Calculated properties

A Si atom (bonded to 3 Si at 2.41 to 2.52 Å; 1.8 Å from the defect's centre; 8.4 Å into the Si from the interface) at a Si vacancy (charge -1; spin moment 1 μB; 7.6 Å into the Si from the interface) in a stack of SiO₂ on Si(001) under 1.5% biaxial tensile strain was studied in HSE06 ΔSCF (remark: atoms' shifts narrowly missed their lab check; one small model of the interface; the mean of any spin-split line; includes a move of the unpaired electrons, which photoemission may not show; the frozen core made Si's shifts 12% too large in test molecules), where its core-level Si 2p binding-energy shift (relative to the mean line inside the Si without the defect) equals 0.13 eV.

The Si(Hf)-Si(Hf) complex in hafnon (hafnium silicate) (charge -2, atom: Si with 3 O at 1.70 to 1.77 Å and 1 Si at 2.36 Å, part of the defect) was studied in r²SCAN ΔSCF (remark: such values missed their lab check; the frozen core may make Si's shifts 10 to 20% too large), where its core-level Si 2p binding-energy shift (relative to the perfect crystal) equals -0.58 eV, its initial-state part of the Si 2p shift (relative to the perfect crystal) equals -0.33 eV and its final-state (screening) part of the Si 2p shift (relative to the perfect crystal) equals -0.25 eV.